Simulation summary

B25C6N25 [P-6m2, #187] by HSE06 hybrid DFT → volume 10.8 Å³/atom
AlCo2La2 [C2/c, #15] by r2SCAN meta-GGA → net moment 0.00 μB/atom
LiBa2OsO6 [Fm-3m], neutral O vacancy by r²SCAN+U → change of the net moment by a vacancy 2 μB
CsKZnBe2Te4 [C2/m] by HSE06 hybrid DFT → theoretical least direct gap 2.79 eV
Hf4N4Sn3Zr2 [P-6m2, #187] by r2SCAN meta-GGA → density 10.49 g/cm³, energy above competing phases 135 meV/atom, cohesive energy 6.30 eV/atom, states at Fermi level 0.36 per eV per atom
Co11Fe7 [Cmmm, #65] by r2SCAN meta-GGA → largest atomic moment 3.08 μB, magnetisation 2.35 T, size of the spin polarisation at Fermi level 44 %, lead of parallel spins over the best other order 89 meV per magnetic atom
Ba3CO5 [I4/mcm, #140] by r2SCAN meta-GGA → theoretical band gap 4.26 eV
BaCa2O3 [P-3m1, #164] by r2SCAN meta-GGA → density 4.58 g/cm³, energy above competing phases 89 meV/atom, cohesive energy 5.43 eV/atom
GeN4Ti2 [Fd-3m, #227], (210) facet by r2SCAN meta-GGA → surface energy 1.79 J/m2
B2 FeCo [Pm-3m], (210) surface by r²SCAN+rVV10 → work function 4.42 eV
Hf3MgN4 [Pm-3m, #221], hydrogen interstitial defect (H_{i}) by r2SCAN meta-GGA → binding energy of one added H atom -1.70 eV
As2Se3 [C2/m] by r²SCAN+rVV10 → density 5.31 g/cm³, cohesive energy 2.96 eV/atom; vs measured: As2Se3 (amorphous, glass): density 4.64 g/cm³; As2Se3 (phase not stated): cohesive energy 2.93 eV per atom (heats of formation)
B23BeMg8Rh4 [Pm, #6], (31-1) facet by r2SCAN meta-GGA → surface energy 2.00 J/m2
Hf5Sb3 [P6_3/mcm, #193], (10-11) facet by r2SCAN meta-GGA → work function 3.73 eV
Ga3IrNi [P3m1, #156] by r2SCAN meta-GGA → net moment 0.00 μB/atom
In3Te2 [R-3m, #166] by r²SCAN+rVV10 → shear modulus 21 GPa, Young's modulus 52 GPa
O4SbTa [Pna2_1, #33], zinc replacing antimony (Zn_{Sb}) by r²SCAN, against HSE06's band edges → Zn's acceptor level above the valence-band top 0.62 eV, defect's deepest level, from the nearer band edge 0.62 eV
Cu4O12Si5 [I-4, #82] by HSE06 hybrid DFT → theoretical band gap 4.01 eV
AsGeO7Sb [P2_1, #4] by G₀W₀@r²SCAN (with r²SCAN's spin-orbit coupling added) → theoretical least direct gap by G0W0 with spin-orbit coupling 5.31 eV, theoretical excess of the least direct gap over the band gap by G0W0 with spin-orbit coupling 0.08 eV
AlB26C6MgN20Na [P3, #143] by r2SCAN meta-GGA → density 2.15 g/cm³, energy above competing phases 94 meV/atom, cohesive energy 6.58 eV/atom
AlHf3Ti5 [P-62c, #190] by r2SCAN meta-GGA → shear modulus 62 GPa, Young's modulus 157 GPa
FIrN6 [Pnma, #62] by HSE06 hybrid DFT → theoretical least direct gap 1.44 eV
PbNiO2 [Imma] by r2SCAN meta-GGA → shear modulus 37 GPa, Young's modulus 100 GPa
Ba2In4O3Sc6Y2 [I-4m2, #119] by r2SCAN meta-GGA → volume 23.0 Å³/atom